An indium–oxygen divacancy in IGZO (InGaZnO$_{4}$) [P2/m] (in the cation-ordered cell, at the In site with 6 O nearest neighbours (average bond 2.19 Å) and the O site with 3 In and 1 Zn nearest neighbours (average bond 2.12 Å), spin moment 1 μB for charge +2 and 2 μB for charge +1, with the charge-+2 state metastable) was studied in DD-r2SCAN (remark: may be a broken-symmetry spin state; one charge is never the lowest (negative U); such values missed their lab check), where its vertical emission energy if radiative (electron capture at charge +2) equals 2.26 eV and its vertical photoionization energy (hole release from charge +2) equals 1.82 eV.
Within r2SCAN with HSE06 band edges, phosphorus substituting for oxygen in quartz (silica) [P3$_{2}$21] (remark: an unsure finite-size correction; a charge may not be stable; the host's gap may be too narrow; this method missed its lab check) is found to have a transition level above valence band (+2/+1) of 1.98 eV and a transition level below conduction band (+2/+1) of 5.82 eV.